Computed values

* TiPdIn (10$\bar{1}$0) surface (P$\bar{6}$2m, no. 189), 17.6 Å film: PBEsol surface energy 1.63 J/m²
* BaRh$_4$Sn$_6$ (I$\bar{4}$2m, no. 121): r²SCAN volume 22.1 Å³ per atom
* ordered Ta$_{2.5}$Nb$_{1.5}$CN (P3m1, no. 156), neutral vacancy on the C sublattice (VC) (site 2 of 2), 48-atom cell: r2SCAN+SOC density of states within about 0.4 eV of the Fermi level 0.409 states/eV per atom
* Zr$_5$V$_2$C$_2$N$_5$ (P1, no. 1), neutral vacancy on the N sublattice ($\mathrm{v_{N}}$) (site 2 of 5), 28-atom cell: HSE12 (remark: doubtful: the cells may differ in a second way, such as a distortion that only some of them made, so their differences needn't come from the stated change) density of states within about 0.4 eV of the Fermi level 0.247 states/eV per atom